Simulation summary

* rock-salt magnesium monoxide, magnesium divacancy (Vac(Mg)–Vac(Mg)), charge -2, spin 1, about D2h symmetry, nucleus: Mg with 6 O at 2.01 to 2.16 Å, 2.04 Å from the atom with the most spin, mean of 4 alike: DD-PBE0 on HSE06 geometries (remark: the isotropic part lacks core polarization) isotropic ²⁵Mg hyperfine coupling a 1.38 MHz, axial ²⁵Mg hyperfine coupling b (A∥ = a + 2b) -0.40 MHz